First-principles data

nonpolar Pbcn phase of HfO2 with 3.12% cation-site Ta and 1.56% anion-site N substitution, fully relaxed, single Hf31TaO63N SQS by GGA-PBEsol (remark: not checked against measurements) => energy relative to the polar Pca21 phase 59.0 meV per formula unit
InGaZnO4 (P2/m), Mg_Zn–V_Zn pair, Ga and Zn ordered in rows, charge -1, spin 1/2, about C1 symmetry, nucleus: Mg with 5 O at 1.98 to 2.09 Å, part of the defect, 4.02 Å from the atom with the most spin by HSE (remark: this charge is never the stable one; the isotropic part lacks core polarization) => principal ²⁵Mg hyperfine value (smallest in size) 0.08 MHz, principal ²⁵Mg hyperfine value (middle in size) 0.08 MHz, principal ²⁵Mg hyperfine value (largest in size) -0.11 MHz
gallium zinc oxide (amorphous, 2 Ga per 1 Zn), Ga atom (bonded to 4 O and 1 H; to 5 O without the defect; 1.87 Å from the defect) at an O vacancy holding one H (charge +1; as H on metal; the missing O was bonded to 3 Ga; nearest metals Ga at 1.8 Å, Ga at 2.0 Å, Ga at 2.3 Å, Ga at 3.3 Å and Zn at 3.4 Å) by HSE06 on r²SCAN geometries (remark: such values missed their lab check; a learned potential made the glass) => quadrupole coupling C_Q of ⁷¹Ga 24.5 MHz
reaction of adsorbed Si2H6 with adsorbed Cl to form adsorbed SiH3SiH2 and adsorbed HCl on the Si-terminated (111) surface of TiSi2 in the C54 structure by harmonic transition-state theory on rev-vdW-DF2 (remark: this method missed its lab check on barriers; only an estimate, as no saddle converged) => log10 of the forward rate constant in s⁻¹ (200 °C, per site at unit coverages) 2.3, log10 of the forward rate constant in s⁻¹ (300 °C, per site at unit coverages) 4.1, log10 of the forward rate constant in s⁻¹ (400 °C, per site at unit coverages) 5.4, log10 of the backward rate constant in s⁻¹ (300 °C, per site at unit coverages) 9.4
thermal ALD of Al3Sc on Al/Sc-terminated Al3Sc(111) from Sc(MeCp)3, then AlI3, then H2, doses: 10 Pa for 2 s then 100 Pa for 10 s then 100 Pa for 10 s, with 5 s purges by a mean-field microkinetic model on r²SCAN+rVV10//rev-vdW-DF2 (worse than guessing on published processes) (remark: this model missed its lab check; growth from the precursor alone may be false; the precursor already loosens a ligand as it lands; the model has no sink for the precursor's carbon, so any that stays limits growth; etching, with solid C favoured; that may be false, as this functional puts deposition too far uphill) => net Al growth per cycle (400 °C) -1.7 atoms/nm², net Sc growth per cycle (400 °C) -0.56 atoms/nm²
unsupported 7-cation-layer HfO2 (-101) slab cleaved from the monoclinic P21/c phase, before adsorption by one-shot HSE06 on r²SCAN+rVV10 orbitals and geometries (remark: not checked against measurements; the k-mesh can miss a band edge) => ionisation energy (mean of both faces) 7.66 eV, electron affinity (mean of both faces) 1.90 eV, calculated band gap (counting any surface states) 5.8 eV
regular O atom near the interface of amorphous SiO2 on β-Ga2O3(-201), 1.2 Å into the β-Ga2O3 from interface 2, total charge +1, reaction: O-H → H on another O, sought towards the channel's middle by r²SCAN + harmonic transition-state theory (remark: one path at one site in one model; only H's modes are counted; no tunnelling; not checked against measurements) => kinetic isotope effect on the forward rate, hydrogen over deuterium (at 125 °C) 3.5, kinetic isotope effect on the forward rate, hydrogen over deuterium (at 400 °C) 2.2, kinetic isotope effect on the reverse rate, hydrogen over deuterium (at 125 °C) 3.4, kinetic isotope effect on the reverse rate, hydrogen over deuterium (at 400 °C) 2.2
Cl ligand transfer (C5H5)TiCl3(a) + AlCl2(a) → (C5H5)TiCl2(a) + AlCl3(a) on the γ-TiAl(110) facet terminated by aluminum by optB88-vdW//rev-vdW-DF2 (remark: the same calculation in rev-vdW-DF2 missed its lab check; the program warned about an electronic state; the saddle is only one stage's, and another may be higher; a lower minimum lies just before the saddle; DFT didn't follow the whole path) => activation barrier from the separately adsorbed reactants 0.11 eV